First-principles data

According to DFT (LDA), wurtzite-type Al₀.₆₇Sc₀.₃₃N with zinc substituted on 4.17% and silicon on 4.17% of the cation sites (σ = 0, single SQS configuration, Al₂₈Sc₁₆Si₂Zn₂N₄₈) (remark: the same calculation in r2SCAN+rVV10 missed its lab check) has an ε_∞,⊥ of 5.45 and a high-frequency dielectric constant parallel to the c axis of 5.76.
At the hybrid DFT (HSE06) level, wurtzite-type AlN with magnesium substituted on 16.7% and germanium on 16.7% of the cation sites (σ = 0, single SQS configuration, Al₃₂Mg₈Ge₈N₄₈) (remark: the same calculation in r2SCAN+rVV10 missed its lab check) shows an ε_∞,⊥ of 4.32 and a high-frequency dielectric constant parallel to the c axis of 4.48.
At the DFT (LDA) level, wurtzite Al₀.₇₅Sc₀.₂₅N:Si with 12.5% cation-site substitution and 4.17% of cation sites vacant for charge compensation (σ = 0, single SQS configuration, Al₂₈Sc₁₂Si₆N₄₈) (remark: the same calculation in r2SCAN+rVV10 missed its lab check) shows an ε_∞,⊥ of 5.22 and a high-frequency dielectric constant parallel to the c axis of 5.45.
According to DFT (r2SCAN), wurtzite-type ZnO with lithium substituted on 8.33% and indium on 8.33% of the cation sites (σ = 0, single SQS configuration, Zn₄₀Li₄In₄O₄₈) (remark: the same calculation in r2SCAN+rVV10 missed its lab check) has an ε_∞,⊥ of 4.39 and a high-frequency dielectric constant parallel to the c axis of 4.46.